Formula & Space group & Case & Theory & Remark & Hf-177 isotropic HFCC [MHz] & ¹⁷⁷Hf anisotropic hyperfine parameter b (A∥ = a + 2b) [MHz] \\
\hline
monoclinic HfO2 & P21/c & interstitial N next to interstitial N, charge -1, spin 1/2, about Ci symmetry, nucleus: Hf with 7 O at 2.09 to 2.35 Å and 2 N at 2.12 to 2.82 Å, 2.12 Å from the atom with the most spin, mean of 2 alike & PBEsol on HSE06 geometries & hardly checked against measurements for such a metal; the orbital term is left out, and may be large; the isotropic part lacks core polarization & 101 & 11.2 \\